DFT results

formula	case	functional	remark	result
the reaction CHCHNH2* → CHCHNH* + H* on Si-terminated NiSi2(111)	-	rev-vdW-DF2	not checked against measurements	reaction energy at infinite separation of the adsorbed species -0.41 eV
Cu(111) (clean surface)	reaction HfCp(NMe2)3 → C11H22HfN3* + H* (by C-H scission; HfCp(NMe2)3 = (cyclopentadienyl)tris(dimethylamido)hafnium) at a full inhibitor layer of butanethiol (bound by BuSH → C4H9S* + ½ H2; 6.1 per nm²), less one molecule per cell,, 1.48 nm² surface unit cell	r2SCAN+rVV10	not checked against measurements; a product has no bond to the surface, and might desorb; a surface atom is drawn up, over an unknown barrier	reaction energy to the adsorbed products, relative to the separated reactants 2.02 eV
hydroxylated rutile SnO2(110), with 4.7 terminal OH and 4.7 bridging OH per nm²	reaction O-H* + GaEt3 → O-GaEt2* + C2H6 (first ligand exchange), 1.29 nm² cell	rev-vdW-DF2//r2SCAN+rVV10	not checked against measurements; other bonds change too; sensitive to the slab's thickness	ΔE_rxn from the separated reactants to the separated products -1.94 eV; product-complex energy relative to the separated reactants (products adsorbed, not yet desorbed) -2.13 eV; desorption energy of the gaseous product 0.20 eV
H2O* + I* -> HI* + OH* on Al/Rh-terminated RhAl (110)	-	optB88-vdW//rev-vdW-DF2	not checked against measurements	reaction energy at infinite separation of the adsorbed species 1.14 eV
reaction Ru(acac)* → Ru(CH3C(O)CHC(CH2)O)* + H* on Ru(10-11)	acac: acetylacetonate	r2SCAN+rVV10//rev-vdW-DF2	this method puts whole depositions too far uphill; close to its periodic image, so may depend on the cell's size	reaction energy at infinite separation of the adsorbed species -0.67 eV
surface reaction Al(CH3)2Cl_ads → Al(CH3)2_ads + Cl_ads on single-crystal Mo(111)	-	r2SCAN+rVV10//rev-vdW-DF2	this method puts whole depositions too far uphill	reaction energy at infinite separation of the adsorbed species -0.11 eV
surface reaction Mo(NH2)F6(ads) → Mo(NH)F6(ads) + H(ads) on the Mo/N-terminated (001) plane of β-Mo2N	-	r2SCAN+rVV10//rev-vdW-DF2	this method puts whole depositions too far uphill; may include the slab's own magnetism	reaction energy at infinite separation of the adsorbed species 0.44 eV
reaction of adsorbed Al(N(CH3)2)3 with adsorbed Ti(CH3)Cl3 to form adsorbed Al(N(CH3)2)3Cl and Ti(CH3)Cl2 on the Al-terminated (110) surface of γ-TiAl	-	RPBE//rev-vdW-DF2	this method puts whole depositions too far uphill; may include the slab's own magnetism	reaction energy at infinite separation of the adsorbed species 0.38 eV
decomposition of surface-bound CH3C(CH3)CH3 to CH3C(CH2)CH3* and H* on Ru/Si-terminated CsCl-type RuSi (110)	-	RPBE//rev-vdW-DF2	not checked against measurements	reaction energy at infinite separation of the adsorbed species 0.20 eV
amorphous HfO2 film surface with an areal OH density of 6.7/nm²	reaction [C2H5S]* + HfCl4 → Cl* + [C2H5S]HfCl3 at a full inhibitor layer of ethanethiol (bound by EtSH + OH* → C2H5S* + H2O; 3.3 per nm²), less one molecule per cell,, 1.19 nm² surface unit cell	r2SCAN+rVV10	not checked against measurements; in the adsorbed product the ligand only bridges to the surface; one patch of a glass that a learned potential made	reaction energy to the adsorbed products, relative to the separated reactants -1.51 eV
hydroxylated monoclinic ZrO2(-111) with 4.5 bridging OH nm⁻²	reaction O-H* + Si(nPr)(OMe)3 → O-Si(nPr)(OMe)2* + MeOH (Si(nPr)(OMe)3 = trimethoxy(propyl)silane), 1.33 nm² surface unit cell	optB88-vdW//r2SCAN+rVV10	not checked against measurements	reaction energy to the adsorbed products, relative to the separated reactants -1.96 eV; ΔE_rxn (separated reactants → separated products) -1.05 eV; desorption energy of the gaseous by-product 0.92 eV
α-cristobalite SiO2(101) with 4.9 Q3 silanols (single Si-OH) per nm²	reaction O-Zr(C5H5)(NMe2)2* + H → O-Zr(C5H5)(NMe2)* + HNMe2 (ligand's removal by a hydrogen atom; following O-H* + ZrCp(NMe2)3 → O-Zr(C5H5)(NMe2)2* + HNMe2; the grafted Zr is bonded to one O of the surface), surface cell area 1.63 nm²	RPBE//r2SCAN+rVV10	not checked against measurements; other bonds change too	ΔE_rxn from the separated reactants to the separated products -1.21 eV; product-complex energy relative to the separated reactants (products adsorbed, not yet desorbed) -1.41 eV; desorption energy of the gaseous product 0.20 eV
hydrogen transfer from H2O* to the Sc/Si-terminated ScSi(010) surface (c < a < b axis convention) to give OH* and H*	-	RPBE//rev-vdW-DF2	not checked against measurements	reaction energy at infinite separation of the adsorbed species -1.28 eV
the reaction SiH4* + Cl* → SiH3* + HCl* on Si-terminated Mo3Si(110)	-	r2SCAN+rVV10//rev-vdW-DF2	not checked against measurements	reaction energy at infinite separation of the adsorbed species 0.96 eV
reaction W(N(CH3)2)* → W* + N(CH3)2* on Si-terminated tetragonal WSi2(112)	-	RPBE//rev-vdW-DF2	this method puts whole depositions too far uphill	reaction energy at infinite separation of the adsorbed species 0.75 eV
clean CoSi2(111) surface terminated by a Si-Co-Si trilayer	etch step NF3(g) → F (on 1 Si) + NF2 (near the surface, with no covalent bond to it) (NF3 breaking its N-F bond), surface unit cell of 1.10 nm²	RPBE//r2SCAN+rVV10	not checked against measurements; the path was followed in a higher electronic state	reaction energy from the separated reactants to the product -1.76 eV
surface reaction CHC* + O* ⟶ C2* + OH* on the Ir(111) slab	-	RPBE//rev-vdW-DF2	not checked against measurements	reaction energy at infinite separation of the adsorbed species 0.96 eV
elementary step CHC(O)CHCO* + * → OCCHCO* + CH* on Co(0001)	-	RPBE//rev-vdW-DF2	not checked against measurements	reaction energy at infinite separation of the adsorbed species -0.40 eV
surface reaction CH3C(CH2)OH_ads → CH2C(CH2)OH_ads + H_ads on single-crystal Ni(111)	-	rev-vdW-DF2	not checked against measurements	reaction energy at infinite separation of the adsorbed species -0.20 eV
Al(acac)* → Al* + acac* on the Rh(211) surface	acac: acetylacetonate	rev-vdW-DF2	this method puts whole depositions too far uphill	reaction energy at infinite separation of the adsorbed species 0.81 eV
the reaction NH* → H* + N* on Si-terminated hexagonal MoSi2(10-11)	-	rev-vdW-DF2	not checked against measurements	reaction energy at infinite separation of the adsorbed species 0.56 eV
bare W(110)	reaction Mo(NtBu)2(NMe2)2 → Mo(NtBu)(NMe2)2* + NtBu* (Mo(NtBu)2(NMe2)2 = bis(tert-butylimido)bis(dimethylamido)molybdenum) at a full inhibitor layer of trimethoxy(propyl)silane (bound by Si(nPr)(OMe)3 → SiC5H13O2* + CH2O* + ½ H2; 2.0 per nm²), less one molecule per cell,, 1.48 nm² cell	rev-vdW-DF2//r2SCAN+rVV10	not checked against measurements; the reference layer relaxed to a lower form	reaction energy to the adsorbed products, relative to the separated reactants -0.89 eV
dissociation of adsorbed P2 into 2 adsorbed P atoms on Al/Ir-terminated IrAl(110)	-	optB88-vdW//rev-vdW-DF2	not checked against measurements; an adsorbate's atoms are at most weakly bonded to each other	reaction energy at infinite separation of the adsorbed species -0.04 eV
surface decomposition of CH3C(CH3)NH* to CH3C(CH3)N* + H* on the Al termination of Al3Ta(110)	-	RPBE//rev-vdW-DF2	not checked against measurements	reaction energy at infinite separation of the adsorbed species -0.08 eV